First-principles data

## Ca$_4$Au$_3$Bi [I4/mmm, no. 139]
DFT-r2SCAN results
d$_{NN}$(Ca–Au): 3.12 Å
d$_{NN}$(Ca–Bi): 3.25 Å

## Y$_6$Al$_2$CN [Fm$\bar{3}$m, no. 225]
DFT-r2SCAN results
shear modulus G: 71.4 GPa
elastic modulus: 169 GPa
Poisson ratio (ν): 0.18
mass per unit volume: 4.53 g/cc
bulk modulus (K): 88.7 GPa
universal elastic anisotropy (A$_U$): 0.01

## Fe$_2$Pd$_5$Pt$_5$ [C2/m, no. 12]
DFT-r2SCAN results
remark: metallic, and in good metals electrons carry most of the heat
B/G ratio: 2.82
longitudinal wave velocity: 4.58 km s⁻¹
shear wave velocity: 2.25 km s⁻¹
mean acoustic wave velocity: 2.52 km s⁻¹
Debye temperature (Θ$_D$): 306 K
minimal lattice thermal conductivity (k$_{min}$): 0.84 W m-1 K-1

## Sc$_4$CNS$_2$ [P2/m, no. 10]
DFT-r2SCAN results
formation energy from the elements: -1.85 eV per atom

## BaCa$_3$Pt [P$\bar{1}$, no. 2]
r2SCAN+rVV10 results
d$_{NN}$(Ca–Pt): 2.80 Å
d$_{NN}$(Ba–Pt): 2.96 Å

## NaAc$_2$WO$_6$ [R$\bar{3}$, no. 148]
r2SCAN+U results
average spin moment per W atom including induced moments: 1 μB

## Tl$_6$TeO$_6$ [R$\bar{3}$, no. 148]
DFT-r2SCAN results
C$_{11}$: 52.5 GPa
C$_{12}$: 26.5 GPa
C$_{13}$: 23.1 GPa
C$_{33}$: 49.0 GPa
C$_{44}$: 9.7 GPa
C$_{14}$: -3.2 GPa

## FrPbSb [C2/m, no. 12]
DFT-HSE06 results
calculated band gap: 0.00 eV